- bare W(110) versus amorphous Si3N4 with 4.3 NH2 and 4.3 NH per nm², initial uptake of tetrakis(tert-butoxo)hafnium after the inhibitor bis(dimethylamino)dimethylsilane (100 Pa; a full layer wherever it stays), precursor at 10 Pa: transition-state theory on optB88-vdW//r2SCAN+rVV10 (no better than guessing on published processes) (remark: r2SCAN+rVV10 missed its lab check on sticking probabilities; first steps on ideal surfaces, not a film's selectivity; one patch of a glass that a learned potential made; the slab has a lower form; this approach missed its lab check on selectivity; uptake on W(110) may be too high) log10 of the uptake rate on W(110) over that on Si3N4 (150 °C) -15.8, log10 of the uptake rate on W(110) over that on Si3N4 (250 °C) -14.6, log10 of the uptake rate on W(110) over that on Si3N4 (350 °C) -12.6